Computed values

an adlayer of atomic Br on Sc/Si-terminated ScSi(010) (axes c < a < b), 1.16 nm² cell / RPBE//rev-vdW-DF2 (remark: not checked against measurements; the program warned about an electronic state) / adlayer formation energy per adsorbate at 0.9/nm², with gas-phase Br2 as the reference state: -2.86 eV / adlayer formation energy per adsorbate at 2.6/nm², with gas-phase Br2 as the reference state: -2.74 eV / adlayer formation energy per adsorbate at 3.4/nm², with gas-phase Br2 as the reference state: -2.71 eV / adlayer formation energy per adsorbate at 5.2/nm², with gas-phase Br2 as the reference state: -2.51 eV / adlayer formation energy per adsorbate at 6.0/nm², with gas-phase Br2 as the reference state: -2.41 eV / adlayer formation energy per adsorbate at 6.9/nm², with gas-phase Br2 as the reference state: -2.33 eV
NH2/Al3Ti(110) adlayer system with Al termination, in-plane cell area 1.4 nm² / r2SCAN+rVV10//rev-vdW-DF2 (remark: not checked against measurements; the surface itself rearranges; at best metastable in rev-vdW-DF2; may be far too high, as forms that rebuild the surface were set aside) / ΔE_f per adsorbate at 14.3 nm^-2 vs. NH3(g) and H2(g), mean: -0.51 eV
an adlayer of CH2CHCH2 on Si-terminated MnP-type RhSi(011) (axes b < a < c), 1.58 nm² cell / optB88-vdW//rev-vdW-DF2 (remark: not checked against measurements; lies above a mixture of thinner and denser layers in rev-vdW-DF2) / ΔE_f per adsorbate at 6.9 nm^-2 vs. CH4(g) and H2(g), mean: 2.88 eV
an adlayer of atomic Al on Ru(10-15), 1.35 nm² cell / optB88-vdW//rev-vdW-DF2 (remark: not checked against measurements; lies above a mixture of thinner and denser layers in rev-vdW-DF2) / E_f per adsorbate at 8.9 nm⁻² (average, referenced to bulk Al): -1.61 eV
surface-bound N(CH3)2 on the mixed Si/Ti-terminated (0001) plane of Ti5Si3, in-plane cell area 1.44 nm² / optB88-vdW//rev-vdW-DF2 (remark: not checked against measurements; a forced packing, past saturation; its magnetic state may differ from rev-vdW-DF2's) / adlayer formation energy per adsorbate at 6.3 nm⁻², from CH4(g), NH3(g) and H2(g): 1.39 eV
SiH adlayer on the Si/Ti-terminated C54-TiSi2(131) surface (a < b < c), in-plane cell area 1.11 nm² / RPBE//rev-vdW-DF2 (remark: not checked against measurements) / ΔE_f per adsorbate at 0.9 nm^-2 vs. SiH4(g) and H2(g), mean: -0.66 eV / ΔE_f per adsorbate at 2.7 nm^-2 vs. SiH4(g) and H2(g), mean: -0.59 eV / ΔE_f per adsorbate at 5.4 nm^-2 vs. SiH4(g) and H2(g), mean: -0.38 eV / ΔE_f per adsorbate at 8.1 nm^-2 vs. SiH4(g) and H2(g), mean: -0.26 eV / ΔE_f per adsorbate at 13.6 nm^-2 vs. SiH4(g) and H2(g), mean: 0.04 eV / ΔE_f per adsorbate at 16.3 nm^-2 vs. SiH4(g) and H2(g), mean: 0.27 eV
Ir adatoms on an Ir(111) slab, in-plane cell area 1.03 nm² / optB88-vdW//rev-vdW-DF2 (remark: not checked against measurements) / E_f per adsorbate at 1.0 nm⁻² (average, referenced to bulk Ir): 1.73 eV / E_f per adsorbate at 15.5 nm⁻² (average, referenced to bulk Ir): -0.01 eV
an adlayer of atomic O on Si-terminated tetragonal WSi2(112), 1.24 nm² cell / optB88-vdW//rev-vdW-DF2 (remark: not checked against measurements; the surface itself rearranges; lies above a mixture of thinner and denser layers in rev-vdW-DF2) / adlayer formation energy per adsorbate at 7.2/nm², with gas-phase O2 as the reference state: -3.64 eV / adlayer formation energy per adsorbate at 9.6/nm², with gas-phase O2 as the reference state: -3.83 eV
surface-bound NH on the Al-terminated (001) plane of theta-phase CuAl2, in-plane cell area 1.46 nm² / r2SCAN+rVV10//rev-vdW-DF2 (remark: not checked against measurements; the surface itself rearranges; at best metastable in rev-vdW-DF2; lies above a mixture of thinner and denser layers in rev-vdW-DF2) / ΔE_f per adsorbate at 12.3 nm^-2 vs. NH3(g) and H2(g), mean: -1.03 eV
EtCp/NiSi(111) (Ni/Si-terminated), in-plane cell area 1.16 nm² / optB88-vdW//rev-vdW-DF2 (remark: not checked against measurements; a forced packing, past saturation) / ΔE_f per adsorbate at 5.2 nm^-2 vs. CH4(g) and H2(g), mean: 6.66 eV
Al/Sc-terminated Al3Sc(111) with an adlayer of Sc atoms, in-plane cell area 1.16 nm² / optB88-vdW//rev-vdW-DF2 (remark: not checked against measurements) / E_f per adsorbate at 0.9 nm⁻² (average, referenced to bulk Sc): 0.45 eV / E_f per adsorbate at 8.6 nm⁻² (average, referenced to bulk Sc): 0.08 eV / E_f per adsorbate at 10.3 nm⁻² (average, referenced to bulk Sc): 0.06 eV / E_f per adsorbate at 11.2 nm⁻² (average, referenced to bulk Sc): 0.10 eV / E_f per adsorbate at 13.8 nm⁻² (average, referenced to bulk Sc): 0.24 eV
CH3C/CoSi2(111) adlayer system with Si termination, in-plane cell area 1.12 nm² / RPBE//rev-vdW-DF2 (remark: not checked against measurements; the surface itself rearranges; lies above a mixture of thinner and denser layers in rev-vdW-DF2) / ΔE_f per adsorbate at 2.7 nm^-2 vs. CH4(g) and H2(g), mean: 3.01 eV / ΔE_f per adsorbate at 4.5 nm^-2 vs. CH4(g) and H2(g), mean: 2.96 eV
CH3O/NiSi2(111) adlayer system with Si termination, in-plane cell area 1.15 nm² / RPBE//rev-vdW-DF2 (remark: not checked against measurements) / adlayer formation energy per adsorbate at 0.9 nm⁻², from CH4(g), H2O(g) and H2(g): 0.43 eV / adlayer formation energy per adsorbate at 2.6 nm⁻², from CH4(g), H2O(g) and H2(g): 0.45 eV / adlayer formation energy per adsorbate at 4.3 nm⁻², from CH4(g), H2O(g) and H2(g): 0.54 eV / adlayer formation energy per adsorbate at 6.1 nm⁻², from CH4(g), H2O(g) and H2(g): 0.63 eV / adlayer formation energy per adsorbate at 6.9 nm⁻², from CH4(g), H2O(g) and H2(g): 0.71 eV / adlayer formation energy per adsorbate at 7.8 nm⁻², from CH4(g), H2O(g) and H2(g): 0.77 eV
CH-covered Ni-terminated δ-Ni2Si(100), indexed with b < a < c, in-plane cell area 1.05 nm² / rev-vdW-DF2 (remark: not checked against measurements) / ΔE_f per adsorbate at 1.0 nm^-2 vs. CH4(g) and H2(g), mean: 1.55 eV / ΔE_f per adsorbate at 3.8 nm^-2 vs. CH4(g) and H2(g), mean: 1.74 eV / ΔE_f per adsorbate at 5.7 nm^-2 vs. CH4(g) and H2(g), mean: 1.85 eV / ΔE_f per adsorbate at 7.6 nm^-2 vs. CH4(g) and H2(g), mean: 1.93 eV
atomic aluminum overlayer on the copper (111) surface, in-plane cell area 0.9 nm² / rev-vdW-DF2 (remark: not checked against measurements) / E_f per adsorbate at 1.1 nm⁻² (average, referenced to bulk Al): 0.22 eV / E_f per adsorbate at 13.3 nm⁻² (average, referenced to bulk Al): -0.36 eV / E_f per adsorbate at 15.5 nm⁻² (average, referenced to bulk Al): -0.27 eV / E_f per adsorbate at 17.7 nm⁻² (average, referenced to bulk Al): -0.18 eV
an adlayer of atomic Br on Al-terminated γ-TiAl(110), 1.37 nm² cell / rev-vdW-DF2 (remark: not checked against measurements; the surface itself rearranges) / adlayer formation energy per adsorbate at 4.4/nm², with gas-phase Br2 as the reference state: -1.91 eV / adlayer formation energy per adsorbate at 5.8/nm², with gas-phase Br2 as the reference state: -1.92 eV / adlayer formation energy per adsorbate at 7.3/nm², with gas-phase Br2 as the reference state: -1.90 eV
CHC(ads) on Pt(111), in-plane cell area 1.29 nm² / r2SCAN+rVV10//rev-vdW-DF2 (remark: the surface itself rearranges; at best metastable in rev-vdW-DF2; may be far too high, as forms that rebuild the surface were set aside) / ΔE_f per adsorbate at 7.0 nm^-2 vs. CH4(g) and H2(g), mean: 3.58 eV / ΔE_f per adsorbate at 7.8 nm^-2 vs. CH4(g) and H2(g), mean: 3.91 eV
OH(ads) layer on HfSi(210) (Si-term., b < c < a), in-plane cell area 1.07 nm² / rev-vdW-DF2 (remark: not checked against measurements) / ΔE_f per adsorbate at 0.9 nm^-2 vs. H2O(g) and H2(g), mean: -1.27 eV / ΔE_f per adsorbate at 3.7 nm^-2 vs. H2O(g) and H2(g), mean: -1.25 eV / ΔE_f per adsorbate at 7.5 nm^-2 vs. H2O(g) and H2(g), mean: -1.12 eV / ΔE_f per adsorbate at 9.4 nm^-2 vs. H2O(g) and H2(g), mean: -1.04 eV
atomic fluorine adsorbed as a layer on Al-terminated Al3Ta(110), in-plane cell area 1.4 nm² / rev-vdW-DF2 (remark: not checked against measurements) / adlayer formation energy per adsorbate at 0.7/nm², with gas-phase F2 as the reference state: -4.40 eV / adlayer formation energy per adsorbate at 4.3/nm², with gas-phase F2 as the reference state: -4.42 eV / adlayer formation energy per adsorbate at 6.5/nm², with gas-phase F2 as the reference state: -4.40 eV / adlayer formation energy per adsorbate at 8.6/nm², with gas-phase F2 as the reference state: -4.39 eV
adsorbed layer of bromine atoms on the Si termination of hexagonal-phase MoSi2(10-11), in-plane cell area 1.07 nm² / optB88-vdW//rev-vdW-DF2 (remark: not checked against measurements; the surface itself rearranges) / adlayer formation energy per adsorbate at 1.9/nm², with gas-phase Br2 as the reference state: -1.82 eV / adlayer formation energy per adsorbate at 5.6/nm², with gas-phase Br2 as the reference state: -1.66 eV / adlayer formation energy per adsorbate at 6.6/nm², with gas-phase Br2 as the reference state: -1.64 eV / adlayer formation energy per adsorbate at 7.5/nm², with gas-phase Br2 as the reference state: -1.58 eV / adlayer formation energy per adsorbate at 8.4/nm², with gas-phase Br2 as the reference state: -1.53 eV
atomic carbon adsorbed as a layer on Si-terminated TaSi2(10-12), in-plane cell area 1.53 nm² / RPBE//rev-vdW-DF2 (remark: not checked against measurements; the surface itself rearranges; lies above a mixture of thinner and denser layers in rev-vdW-DF2) / ΔE_f per adsorbate at 7.9 nm^-2 vs. CH4(g) and H2(g), mean: 2.45 eV / ΔE_f per adsorbate at 9.8 nm^-2 vs. CH4(g) and H2(g), mean: 2.49 eV
an adlayer of atomic Al on Al-terminated NiAl(100), 1.0 nm² cell / rev-vdW-DF2 (remark: not checked against measurements) / E_f per adsorbate at 1.0 nm⁻² (average, referenced to bulk Al): -0.53 eV / E_f per adsorbate at 4.0 nm⁻² (average, referenced to bulk Al): -0.39 eV / E_f per adsorbate at 6.0 nm⁻² (average, referenced to bulk Al): -0.29 eV / E_f per adsorbate at 8.0 nm⁻² (average, referenced to bulk Al): -0.23 eV / E_f per adsorbate at 12.1 nm⁻² (average, referenced to bulk Al): -0.17 eV / E_f per adsorbate at 14.1 nm⁻² (average, referenced to bulk Al): -0.13 eV
CHC(ads) layer on TiSi(210) (Si-term., b < c < a), in-plane cell area 0.97 nm² / rev-vdW-DF2 (remark: not checked against measurements; the surface itself rearranges; lies above a mixture of thinner and denser layers in rev-vdW-DF2) / ΔE_f per adsorbate at 5.1 nm^-2 vs. CH4(g) and H2(g), mean: 3.04 eV
atomic F adlayer on N-terminated ε-TaN(10-11), in-plane cell area 1.12 nm² / RPBE//rev-vdW-DF2 (remark: not checked against measurements; the surface itself rearranges) / adlayer formation energy per adsorbate at 14.3/nm², with gas-phase F2 as the reference state: -3.65 eV